Calculations on a single Pd adatom at a close-packed step of V(110) with transition-state theory on r2SCAN+rVV10 with PBEsol's prefactor (remark: this method missed its lab check on barriers; the prefactor is assumed, and may be tenfold off) yield a step-down rate per path via exchange with a step-edge atom at 25 °C of 1.4e+08 s⁻¹, a step-down rate per path via exchange with a step-edge atom at 100 °C of 9.3e+08 s⁻¹, a step-down rate per path via exchange with a step-edge atom at 250 °C of 8e+09 s⁻¹ and a step-down rate per path via exchange with a step-edge atom at 400 °C of 2.6e+10 s⁻¹. Calculations on one adsorbed Au atom at a close-packed step edge of Au(100) with transition-state theory on PBEsol with r2SCAN+rVV10's prefactor (remark: the same calculation in r2SCAN+rVV10 missed its lab check on barriers; the prefactor is assumed, and may be tenfold off) yield a step-down rate per path via exchange with a step-edge atom at 25 °C of 78 s⁻¹, a step-down rate per path via exchange with a step-edge atom at 100 °C of 9900 s⁻¹, a step-down rate per path via exchange with a step-edge atom at 250 °C of 2.4e+06 s⁻¹ and a step-down rate per path via exchange with a step-edge atom at 400 °C of 5.2e+07 s⁻¹.